First-principles data

Within GGA-PBE, monoclinic Li<sub>2</sub>Al<sub>2</sub>SeS<sub>3</sub> (space group No. 6) is found to have a volume of 21.3 Å³/atom.

Within HSE06, a sheet of 1T-HfSe2 (space group P-3m1) (3 layers) is found to have an ionization energy of 5.93 eV.

TiBrCl (space group P4/nmm) was studied in TPSS, where its net moment equals 0.67 μB/atom.

Neutral antisite lead on the tellurium sublattice in PbCdTe$_{2}$ (space group R$\bar{3}$m) (relative to the pure elements, supercell of 28 atoms) was studied in GGA-PBEsol, where its defect formation energy equals 1.56 eV.